Calculated properties

## amorphous Ge–Se (43 at.% Ge and 57 at.% Se)
r2SCAN with HSE06's shift results
remark: a learned potential made the glass; this method failed a lab check: Tauc gap, between like materials
theoretical Tauc bandgap Eg: 1.20 eV

## amorphous Hf-Al-O-N (cation ratio Hf:Al = 70:30, N/(N+O) = 0.5)
r2SCAN with HSE06's shift results
remark: a learned potential made the glass
theoretical Tauc bandgap Eg: 3.43 eV
index of refraction at 633 nm: 2.333

## amorphous Sb57Ge10Se28S5
r2SCAN with HSE06's shift results
remark: a learned potential made the glass; this method failed a lab check: Tauc gap, between like materials
theoretical Tauc bandgap Eg: 0.351 eV

## amorphous Si69Y31 oxynitride with 56% N
r2SCAN with HSE06's shift results
remark: a learned potential made the glass
theoretical Tauc bandgap Eg: 4.30 eV
index of refraction at 633 nm: 1.980

## amorphous SiKNaOx (Si:K:Na = 54:30:16)
r2SCAN with HSE06's shift results
remark: a learned potential made the glass
theoretical Tauc bandgap Eg: 5.46 eV
index of refraction at 633 nm: 1.490

## amorphous GeTeS (atomic ratio Ge:Te:S = 30:50:20)
r2SCAN with HSE06's shift results
remark: a learned potential made the glass; this method failed a lab check: Tauc gap, between like materials
theoretical Tauc bandgap Eg: 0.788 eV

## amorphous GaGeWOx (Ga:Ge:W = 52:28:20)
r2SCAN with HSE06's shift results
remark: a learned potential made the glass
theoretical Tauc bandgap Eg: 4.27 eV
index of refraction at 633 nm: 1.796

## amorphous As33Ge30Te37
r2SCAN with HSE06's shift results
remark: a learned potential made the glass; this method failed a lab check: Tauc gap, between like materials
theoretical Tauc bandgap Eg: 0.575 eV

## amorphous Si-B-O-N (cation ratio Si:B = 57:43, N/(N+O) = 0.54)
r2SCAN with HSE06's shift results
remark: a learned potential made the glass
theoretical Tauc bandgap Eg: 4.96 eV
index of refraction at 633 nm: 1.774

## amorphous GeSiTeS (atomic ratio Ge:Si:Te:S = 10:20:40:30)
r2SCAN with HSE06's shift results
remark: a learned potential made the glass; this method failed a lab check: Tauc gap, between like materials
theoretical Tauc bandgap Eg: 0.794 eV

## amorphous Si–Te–S (22 at.% Si, 50 at.% Te and 28 at.% S)
r2SCAN with HSE06's shift results
remark: a learned potential made the glass; this method failed a lab check: Tauc gap, between like materials
theoretical Tauc bandgap Eg: 0.905 eV

## amorphous Si88Al7B5 oxide
r2SCAN with HSE06's shift results
remark: a learned potential made the glass
theoretical Tauc bandgap Eg: 7.71 eV
index of refraction at 633 nm: 1.464

## amorphous Ge–As–Sb–Te (35 at.% Ge, 15 at.% As, 13 at.% Sb and 37 at.% Te)
r2SCAN with HSE06's shift results
remark: a learned potential made the glass; this method failed a lab check: Tauc gap, between like materials
theoretical Tauc bandgap Eg: 0.406 eV

## amorphous Sn–As–Te (5 at.% Sn, 50 at.% As and 45 at.% Te)
r2SCAN with HSE06's shift results
remark: a learned potential made the glass; this method failed a lab check: Tauc gap, between like materials
theoretical Tauc bandgap Eg: 0.557 eV

## amorphous Hf-Al-O-N (cation ratio Hf:Al = 93:7, N/(N+O) = 0.5)
r2SCAN with HSE06's shift results
remark: a learned potential made the glass
theoretical Tauc bandgap Eg: 3.34 eV
index of refraction at 633 nm: 2.458

## amorphous Hf52Sc24Si17Al7 oxynitride with 50% N
r2SCAN with HSE06's shift results
remark: a learned potential made the glass
theoretical Tauc bandgap Eg: 3.55 eV
index of refraction at 633 nm: 2.330